DFT results

- TlSe-type TlInS2 in I4/mcm: G0W0@r²SCAN offset of the lowest direct bandgap above the fundamental bandgap in one-shot GW before excitonic corrections 0.00 eV
- B1 F1 H2 Mg3 O5 in P2$_1$/m, monoclinic: the RPA on the volume (on r²SCAN's orbitals) V$_{RPA}$ 8.98 Å^3/atom
- ordered CdTe$_{0.2}$S$_{0.8}$ in I$\bar{4}$, tetragonal: G0W0@HSE06 lowest direct HSE06+G0W0 bandgap 2.34 eV, minimum direct gap minus fundamental gap (G0W0 on HSE06) 0.00 eV; vs experiment: CdTe0.2S0.8 (alloy, wurtzite, P63mc): optical gap 2.0 eV (film, direct allowed transition, optical transmission)
- Al6 B4 Cu2 O17 in Cm, monoclinic: HSE net magnetization 0.00 μ_B/atom
- Li-La-Ni compound LiLaNi in Pnma, orthorhombic, (010) slab, nonmagnetic calculation: r²SCAN specific surface energy 0.67 J/m2
- Co1 O3 Te1 in Pbca, orthorhombic: r²SCAN calculated electronic band gap 1.80 eV
- ZrCo6Ge6 in P6/mmm, (11-22) surface, no spin: r²SCAN work function 4.59 eV
- monoclinic Sr$_2$ScSbO$_6$: r²SCAN net magnetization 0.00 μ_B/atom